DFT results

1. MgZn2Se3 (Imm2), +4.5% uniaxial strain along [001], other dimensions held: GLLB-SC mean electron mass 0.16 m_e
2. Co<sub>4</sub>HfZrSi<sub>4</sub> (#12), -0.8% (001) biaxial strain: PBEsol calculated band gap 0.00 eV
3. InScZnO4 (R3m): MACE-MPA-0+D3(BJ) (machine-learned potential) bulk modulus 139 GPa
4. IrMn (#123), uniaxial [110] strain of -3%: PBE (remark: doubtful) largest spin moment on one atom 1.139 μB
5. antimony (#225): r2SCAN+rVV10 calculated band gap 0.00 eV; vs observed: Sb (amorphous): band gap 0.1 eV
6. VNbCB (#160): PBE (remark: without LO-TO splitting) top optical phonon 690 cm-1
7. Zr<sub>2</sub>SSe<sub>3</sub>, 2D sheet: LDA electron affinity 5.85 eV
8. GeSn<sub>4</sub> (#166), under uniaxial strain of +2.4% in the [010] direction, other dimensions fixed: PBEsol density of states within about 0.2 eV of the Fermi level 0.091 states/eV per atom
9. Mg<sub>2</sub>Zn<sub>3</sub>O<sub>5</sub> (#160): rigid-ion Morse (force field) elastic constant C44 29.93 GPa
10. As<sub>2</sub>Sb<sub>2</sub>SeS<sub>3</sub>Te<sub>2</sub>, 2D sheet: r2SCAN calculated band gap 1.12 eV
11. SnPbO<sub>2</sub> (#36): r2SCAN hole mass (harmonic mean over directions) 1.299 m_e
12. La5Re3NiO16 (P-1): r2SCAN net moment 0.00 μB/atom
13. SnGe<sub>2</sub>SiO<sub>8</sub> (#71), uniaxial [001] strain of +4.5%: PBEsol hole mass (harmonic mean over directions) 1.462 m_e, energy relative to the unstrained cell 19.95 meV/atom, uniaxial stress, positive in tension 14.06 GPa
14. Ba3PbTi2O9 (P4mm), at 15 GPa: AM05 calculated band gap 1.20 eV
15. Cd<sub>5</sub>HgS<sub>3</sub>Se<sub>3</sub> (#156): MACE-MPA-0 (machine-learned potential) volume 28.4 Å³/atom
16. TaMo (Cmmm): SevenNet-l3i5 (machine-learned potential) volume 17.0 Å³/atom
17. Y<sub>2</sub>ScAlN<sub>4</sub> (#10), P = 6 GPa: HSE03 calculated band gap 0.99 eV
18. TiTaGe<sub>2</sub>Si<sub>2</sub> (#5): PBEsol volume 14.8 Å³/atom
19. CuInW<sub>2</sub>O<sub>8</sub> (#15), ε<sub>biax</sub> = +1% in the (001) plane, all other strains zero: PBEsol mean distance to the nearest neighbour 1.902 Å, shortest distance from Cu to its first shell of neighbours 2.048 Å, longest distance from Cu to its first shell of neighbours 2.407 Å
20. ZrHfSe<sub>4</sub> (#115): PBE (remark: doubtful: it includes the strain energy of another functional's geometry) energy of formation -1.05 eV/atom
21. wurtzite InP (P63mc), +2% biaxial strain in the (0001) plane: GFN1-xTB (tight binding) energy relative to the unstrained cell 8.183 meV/atom, mean in-plane stress, positive in tension 2.424 GPa
22. K<sub>2</sub>MgC<sub>2</sub>O<sub>6</sub> (#166): LDA+U volume 11.3 Å³/atom
23. KLi6Sc (R-3m): LAK density of states within about 0.2 eV of the Fermi level 0.790 states/eV per atom
24. MgAl<sub>2</sub>S<sub>2</sub>Se<sub>2</sub> (#166): MACE-MPA-0+D3(BJ) (machine-learned potential) (remark: without LO-TO splitting) top optical phonon 566 cm-1